{"formula": "dichromium boride", "sg": "#140", "xc": "DFT-HSE06", "density of states within about 0.4 eV of the Fermi energy [states/eV per atom]": 0.428}
{"formula": "O5 Ti4", "sg": "#87", "xc": "AM05", "density of states within about 0.4 eV of the Fermi energy [states/eV per atom]": 0.477}
{"formula": "Bi1 In3 Sn1", "sg": "#2", "xc": "vdW-DF2", "density of states within about 0.4 eV of the Fermi energy [states/eV per atom]": 0.442}
{"formula": "A15 triniobium aluminide", "case": "point defect Ag_Nb, 1-in-24 replacement", "xc": "SevenNet-l3i5 (machine-learned potential)", "energy of substitution [eV]": 1.06}
{"formula": "Ba2 Mg1 Pd4 Sb3", "sg": "#115", "case": "point defect B_i (q = 0), calculated in a cell of 30 atoms", "xc": "DFT-HSE06", "density of states within about 0.4 eV of the Fermi energy [states/eV per atom]": 0.319}
{"formula": "Ba3 Mn1 O9 Ti2", "sg": "#164", "case": "point defect V_Ba (q = 0) (site 1 of 2), 45-atom supercell, elemental reference states", "xc": "DFT-r2SCAN", "formation energy E_f [eV]": 9.79}
{"formula": "V5WRu4", "sg": "P4/mmm", "xc": "r2SCAN+SOC", "density of states within about 0.2 eV of the Fermi energy [states/eV per atom]": 1.141}
{"formula": "Ca1 Ga6 Pd4", "sg": "#187", "case": "point defect Al_Ga (11-fold site), x_Al = 16.7%", "xc": "LDA+SOC", "density of states within about 0.4 eV of the Fermi energy [states/eV per atom]": 0.363}